Calculated properties

crystal	space group	case	method	remark	result
HfZr4TiN6	P3m1	O_N (site 1 of 6), 1 in every 18 substituted	r2SCAN	-	lattice parameter a 3.205 Å; c-axis length 15.67 Å; average of the 6 shortest interatomic distances from the doping site 2.356 Å; relative change in mean atomic volume 0.392 %
Sc3Cu2Ga9	Immm	Y_Sc (next to 12 Ga), 11.1% Y doping	optB88-vdW	-	average DOS within approximately ±0.4 eV of the Fermi level 0.354 states/eV per atom
Ga7N2P2As3	P1	-	r2SCAN	-	lattice parameter a 3.748 Å; cell length b 6.427 Å; c-axis length 11.12 Å
Pt16GaCu15	R-3m	-	r2SCAN+SOC	-	average DOS within approximately ±0.4 eV of the Fermi level 0.458 states/eV per atom
CaY8	I4/mmm	C_i (q = 0), 27 atoms per supercell	r2SCAN	-	average DOS within approximately ±0.4 eV of the Fermi level 1.575 states/eV per atom
Ba2Mg2Sb3	P-1	-	HSE06	-	calculated widest gap in the density of states around E_F 0.734 eV; calculated HOMO-LUMO gap 0.734 eV
ordered In0.5GaAl0.5O3(11-20)	R-3	7.8-Å-thick slab	r2SCAN	-	ionization potential 7.5 eV
ScGe	C2/c	-	r2SCAN	-	average DOS within approximately ±0.4 eV of the Fermi level 0.474 states/eV per atom
ordered CsNa0.5Li0.5Te0.75Se0.25	Fmm2	-	B3LYP	doubtful: it includes the strain energy of another functional's geometry	formation energy referenced to the P-4m2 phases of Cs2NaLiTe2 and Cs2NaLiSe2 6.937 meV atom⁻¹
Pt4PdZn5(110)	P4/mmm	8.0-Å-thick slab	LDA	doubtful	average DOS within approximately ±0.2 eV of the Fermi level 0.416 states/eV per atom
TiMnFe4	F-43m	Nb_Ti, 1 in every 4 substituted	PET-OMat-S (machine-learned potential)	-	substitutional energy 0.4 eV
rocksalt ZrN	-	Ca_Zr, 1 in every 27 substituted	rev-vdW-DF2	-	average DOS within approximately ±0.4 eV of the Fermi level 0.297 states/eV per atom